Task: estimate the LDA result for monoclinic SnGe₂Si₃N₈ (space group C2/m) (uniaxial ε_[100] = +3.6%, ε_⊥ = 0).
Answer: energy relative to the unstrained cell 19.13 meV/atom and uniaxial stress, positive in tension 17.05 GPa

Task: estimate the PBE result for trigonal NbSiC₂ (space group P3m1) (P3m1 configuration, 38% heteroatomic pairs) (remark: doubtful: it includes the strain energy of another functional's geometry).
Answer: energy relative to the P3m1 order with 25% unlike pairs 64.79 meV/atom

Q: What does r²SCAN+D3(BJ)-ATM give for a freestanding sheet of ordered Zr₀.₅Ti₀.₅Te₂ (in-plane ε_xx = ε_yy = +1.2%)?
A: The work function is 5.0 eV.

Task: estimate the PBEsol result for CdInGaSe4 (space group I-4) (-3% biaxial strain in the (110) plane).
Answer: hole mass (harmonic mean over directions) 0.203 m_e, energy relative to the unstrained cell 12.08 meV/atom and mean in-plane stress, positive in tension -2.480 GPa